Computed values

Calculations on TaWMo4 (Cmmm) (1 + 1 superlattice) with DFT (PBEsol) yield a formation energy from the elements of -0.05 eV atom⁻¹.
Calculations on ordered Sn0.75Si0.125Ge0.125 (No. 115) (superlattice with a 3 + 3 repeat) with DFT (PBEsol) yield a formation energy from the elements of 0.07 eV atom⁻¹.
Calculations on Ni3Sn2Bi2 (No. 8) with DFT-LDA (remark: doubtful: it includes the strain energy of another functional's geometry) yield a formation energy from the elements of -0.14 eV atom⁻¹.
With MS2, we obtain for Ge2SnSiO8 (P1) (1 + 1 superlattice) (remark: doubtful: it includes the strain energy of another functional's geometry) a formation energy from the elements of -1.98 eV atom⁻¹.
With AM05, we obtain for TaVNb2N4 (No. 25) (superlattice with a 1 + 1 repeat) a formation energy from the elements of -1.47 eV atom⁻¹.
Calculations on Sn2SSeTe2 (No. 156) with DFT (PBEsol) (remark: doubtful: it includes the strain energy of another functional's geometry) yield a formation energy from the elements of -0.15 eV atom⁻¹.
With DFT (PBE), we obtain for Cd2ZnSeSTe (No. 31) (superlattice with a 2 + 2 repeat) a formation energy from the elements of -0.55 eV atom⁻¹.
Calculations on a two-dimensional (2D) nanosheet of TaSe2 with r²SCAN+rVV10 yield a formation energy from the elements of -0.85 eV atom⁻¹.
Calculations on ZrSnS4 (No. 10) with PBE+D3(BJ) yield a formation energy from the elements of -1.03 eV atom⁻¹.
Calculations on ordered ZnS0.5Se0.5 (No. 156) with PET-MAD-S 1.6 (machine-learned potential) yield a formation energy from the elements of -0.93 eV atom⁻¹.
With rev-vdW-DF2, we obtain for Sn2Ge2SSe3 (No. 6) (superlattice with a 2 + 2 repeat) a formation energy from the elements of -0.37 eV atom⁻¹.
With MACE-MPA-0 (machine-learned potential), we obtain for MgCdSi2As2P2 (No. 5) (superlattice with a 1 + 1 repeat) a formation energy from the elements of -0.27 eV atom⁻¹.